DD-PBE0 on HSE06 geometries run on wurtzite aluminum nitride [P6₃mc], Li_Al–O_N center, charge +1, spin 1, about Cs symmetry, nucleus: Al with 4 N at 1.87 to 1.92 Å, 1.92 Å from the atom with the most spin, mean of 2 alike (remark: the isotropic part lacks core polarization) finished: ²⁷Al Fermi contact coupling A_iso = -11.8 MHz, b(²⁷Al) = (A∥ − A_iso)/2 = 0.98 MHz
HSE06-D3(BJ) on r2SCAN+rVV10 geometries run on 3R-like WSi₂N₄ homobilayer with the stacking sequence AbBcBbA BcCaCcB, biaxial strain of -2%, stacking sequence read from the bottom up, capital letters denote anions (remark: not checked against measurements) finished: electrostatic potential difference (vacuum above minus vacuum below) = 102.4 mV
r2SCAN on HSE06 geometries run on cubic yttrium(III) oxide, Ge_Y–N_O center, charge -1, spin 1/2, on the Y site with 6 O at a mean 2.28 Å, about C1 symmetry, nucleus: O with 3 Y at 2.15 to 2.21 Å, 2.84 Å from the atom with the most spin (remark: this charge is never the stable one) finished: quadrupolar coupling constant χ of oxygen-17 = 0.93 MHz, Voronoi atomic spin population ρ = 0.019 electrons
r2SCAN+rVV10//rev-vdW-DF2 run on dissociation of adsorbed NH₃ into adsorbed NH₂ and H on NH-precovered Ir(211) (9.1 NH per nm²), periodic surface cell of 1.09 square nanometres (remark: not checked against measurements; the layer rearranges into a higher form than its reference, and a lower one may exist) finished: surface reaction energy ΔE, each adsorbate in its own cell = 0.35 eV
LAK run on N replacing O in amorphous Al₂O₃ between ruthenium (0001) electrodes, amorphous Al₂O₃ region, 5.6 Å away from the last atomic plane of the electrode at interface 1, bonded to 3×Al, 10.5×10¹³ cm⁻² (remark: one site in one model) finished: charge state adopted at the electrode's Fermi energy = -1 e, ΔN_Bader of the electrode due to the defect (positive for electrons gained) = -0.30, nitrogen Bader charge = -2.47 e
DFT-HSE06 run on alpha-quartz silicon dioxide [P3₂21], Sn_Si–Hᵢ center, N↑ − N↓ equivalent to 0 μB at q = +1 and 1 μB at q = 0 (remark: such energies were too low in their lab check) finished: photon energy of vertical emission on electron capture at charge +1, if radiative = 1.66 eV, vertical absorption energy for exciting an electron from the defect at charge 0 to the conduction band = 5.64 eV, Eem for hole capture at q = 0 (vertical, if radiative) = 2.18 eV, E_opt (vertical), hole photoionization to the valence band from charge +1 = 6.16 eV
r2SCAN on HSE06 geometries run on monoclinic hafnium dioxide [P2₁/c], C_O–S_O center, charge -1, spin 1/2, on the O site with 4 Hf at a mean 2.20 Å and the O site with 3 Hf at a mean 2.08 Å, about C1 symmetry, nucleus: Hf with 5 O at 2.04 to 2.35 Å, 1 C at 2.17 Å and 1 S at 2.54 Å, 2.17 Å from the atom with the most spin (remark: this charge is never the stable one) finished: Voronoi atomic spin population ρ = 0.020 electrons
DD-PBE0 on HSE06 geometries run on monoclinic zirconium oxide, point defect Ti_Zr, spin-1/2 center with charge -1 and roughly C1 symmetry finished: spin population summed over all O atoms = 0.08 electrons, spin population summed over all Ti atoms = 0.90 electrons, spin population summed over all Zr atoms = 0.03 electrons
DFT-HSE06 run on Si vacancy near the HfO₂/Si(001) interface, 3.1 Å deep in Si, interface 1, top HfO₂/Si(001) interface (remark: one site in one model; includes a wider rearrangement of the stack; the carrier is trapped on other atoms nearby; its rebonding leaves an atom further out short of a bond; this method missed its lab check) finished: E(+2/+1) − EV, with EV of Si = 0.71 eV
RPBE//rev-vdW-DF2 run on H atom transfer from adsorbed CH₂CCHCC to the Al-terminated NiAl(100) surface, leaving CHCCHCC* finished: activation barrier relative to the adsorbed reactant = 0.80 eV
DFT-HSE06 run on α-aluminium oxide [R3̄c], Mg_Al–Hᵢ center, total spin moment of 0 μB in the 0 charge state and 1 μB in the -1 charge state, with a metastable structure in the 0 charge state (remark: one charge is never the lowest (negative U); one vibration describes it poorly; from an extrapolated curve; such values missed their lab check) finished: Huang–Rhys factor in charge state -1, starting from the geometry of charge state 0 = 61
ωB97X-D3(BJ) run on gas-phase oxygen transfer Rh(hfac)(CO) + N2O → RhO(hfac)(CO) + N2, hfac: hexafluoroacetylacetonate finished: ΔS_rxn at 298 K and 1 bar = 7.4 J/(mol K), change in zero-point energy on reaction = -8.9 kJ/mol
DFT-r2SCAN run on Si dangling bond with three Si back-bonds in the near-interface region of Si(001) covered by HfSiO₄, 0.5 Å into the Si from interface 2, the lower (001) face of Si against HfSiO4, total charge 0, reaction: Si• + H2O → Si-OH + H (remark: one path at one site in one model; the released atom ends up bonded, not free; an end point may not be fully relaxed; more than one step, with one saddle converged; the path dips below its start; not checked against measurements) finished: forward energy barrier = 0.86 eV
r2SCAN+rVV10//rev-vdW-DF2 run on TiCp2 adsorbed on Si/Ti-terminated C54-TiSi2(131) (axes a < b < c) (remark: the same calculation in rev-vdW-DF2 missed its lab check; an adsorbate's ring lies on the surface, and has nearly left its metal) finished: formation energy referenced to solid Ti and gas-phase CH₄ and H₂ = 8.65 eV
DD-r2SCAN run on 4H-SiC [P63mc], B on Si's site next to vanadium (V, which isn't a vacancy) on Si's site, in its lowest form at each charge (remark: the pair may not be bound; not checked against measurements) finished: Ω_rel for q = -2 with EF at the valence-band maximum = 0.4 Å^3, V_rel (q = -2, EF = CBM) = -0.6 Å^3, formation energy shift per percent of tensile biaxial (001) strain, q = -2, at EF = EV = 22 meV/%, dE_f/dε for uniaxial stress ∥ [100] (ε > 0 in tension, q = -2, EF = E_VBM, min. over orientations) = 8 meV/%, formation energy change per unit tensile strain under [100] uniaxial stress, highest value over orientations, q = -2, EF at the valence band maximum = 10 meV/%
HSE06 ΔSCF on r2SCAN geometries run on amorphous In-Ga mixed oxide with a molar In-to-Ga ratio of 1:5, Ga atom (neighbours O at 1.86, 1.89 and 1.90 Å; H at 1.54 Å; nearest metal Ga at 3.09 Å; 1.54 Å from the defect) at an O vacancy holding one H (charge -1; as H on metal; the missing O was bonded to 3 Ga; nearest metals Ga at 1.7 Å, Ga at 1.8 Å, Ga at 2.2 Å, In at 3.2 Å and Ga at 3.4 Å) (remark: not checked against measurements; a learned potential made the glass; metals trap two of the electrons, and in HSE06 such forms are almost never as stable as charge +1; without the cell's charged background, about 0.2 eV higher per unit of positive charge) finished: gallium 2p core-level binding energy minus its mean value in the film without defects = 0.26 eV
HSE06 on r2SCAN geometries run on a-In–Ga–Zn–O with cation ratio In:Ga:Zn = 3:1:2, Zn atom (bonded to 4 O; 2.96 Å from the defect) at an O vacancy with one H 2.8 Å away (charge -1; as H on metal; the missing O was bonded to 1 In, 1 Ga and 2 Zn; the metals nearest to the vacant site are Ga at 1.5 Å, In at 1.8 Å, Zn at 2.7 Å, Zn at 2.9 Å and Zn at 3.0 Å) (remark: such values missed their lab check; a learned potential made the glass; it may ionize in a larger cell; metals trap two of the electrons, and in HSE06 such forms are almost never as stable as charge +1) finished: ⁶⁷Zn NMR quadrupolar coupling parameter C_Q = 29.2 MHz
DFT-HSE06 run on C interstitial (C_i) near the interface, nitrided SiO₂ on 4H-SiC polar faces, 0.6 Å into the amorphous SiO2 from interface 2, the C face, (000-1), of 4H-SiC against nitrided SiO2, bonded to 2 C at charge +2, bonded to 1 C + 3 Si at charge -2 (remark: one site in one model; its depth differs with its charge) finished: net spin magnetic moment in charge state +2 = 0.00 μB, shortest interatomic distance from the C atom to a bonded neighbor, C, charge state +2 = 1.299 Å, IAO partial charge on C (charge state +2) = 0.16 e
DFT-r2SCAN run on amorphous In-Ga-Zn oxide (In:Ga:Zn = 10:1:1), O atom (bonded to 2 In and 2 Zn; 3.25 Å from the defect) at an O vacancy (charge +2; the missing O was bonded to 2 In and 2 Zn; nearest metals Zn at 2.2 Å, In at 2.3 Å, In at 2.5 Å, Zn at 2.5 Å and In at 3.4 Å) (remark: such values missed their lab check; a learned potential made the glass) finished: ¹⁷O quadrupole coupling C_Q (eQV_zz/h) = -1.44 MHz, quadrupole asymmetry parameter η = 0.87
r2SCAN+rVV10 run on monoclinic (P21/c) ZrO2 with Zn on 6.25% of the cation sites and Mo on 6.25% of the cation sites, stress-free, one quasi-random Zr28Zn2Mo2O64 cell finished: effective coordination of Zn atoms = 4.8, mean bond length around Zn = 2.067 Å, effective coordination of Zr atoms = 6.6, mean bond length around Zr = 2.137 Å, effective coordination of Mo atoms = 6.0, mean bond length around Mo = 1.952 Å
transition-state theory with Eckart tunneling on r2SCAN-D4//ωB97X-D3(BJ) run on gas-phase reaction GeHI₃ + HI → GeI₄ + H₂ (remark: the same calculation in ωB97M-V missed its lab check on rates) finished: log10 k_HPL at 100 °C (k in cm³/molecule/s) = -34.9, log10 k_HPL at 200 °C (k in cm³/molecule/s) = -30.4, log10 k_HPL at 300 °C (k in cm³/molecule/s) = -27.4, log10 k_HPL at 400 °C (k in cm³/molecule/s) = -25.3
DFT-HSE06 run on O vacancy near the interface of Hf₀.₅Zr₀.₅O₂ on SiO₂ on Si(001), 2.1 Å into the amorphous SiO2 from interface 2, the first interface of SiO2 with Hf0.5Zr0.5O2, at a site bonded to 2 Si (remark: one site in one model) finished: net spin magnetic moment in charge state +1 = 1 μB, minimum silicon–silicon separation across the vacancy in the +1 charge state = 5.11 Å, Hirshfeld spin population of the most spin-polarized atom, Si, charge state +1 = 0.66 μB
r2SCAN + transition-state theory with r2SCAN vibrations run on vacancy on the Si sublattice at the Pd-terminated (112̄0) surface of Fe₂P-type Pd₂Si, bulk-terminated, minimum-surface-energy termination (remark: this method missed its lab check on pure metals' adatoms; its lowest form is Pd vacancy plus Pd on Si's site; the vibrations may not be converged with the k-points; a lower path may exist; this ideal face wouldn't be stable in equilibrium; the crystal distorts easily, so it may depend on the cell; may be far off, as the crystal is nearly unstable) finished: base-10 logarithm of the defect diffusion coefficient (cm²/s) parallel to [001] at 300 °C = -7.2, log10 of the mass-transfer surface diffusivity δs·Ds in cm^3/s along [001] at 100 °C, stoichiometric composition = -33.5, log10 of the mass-transfer surface diffusivity δs·Ds in cm^3/s along [001] at 300 °C, stoichiometric composition = -26.3, log10 of the mass-transfer surface diffusivity δs·Ds in cm^3/s along [001] at 400 °C, stoichiometric composition = -24.2
r2SCAN+rVV10 run on one Mn atom adsorbed on Si(111) with each topmost Si atom capped by a single F (remark: this method missed its lab check on metal adatoms; functionals disagree on its spin; an idealized termination) finished: adatom adsorption energy, E_ads = E(slab+atom) − E(slab) − E(atom) = -1.063 eV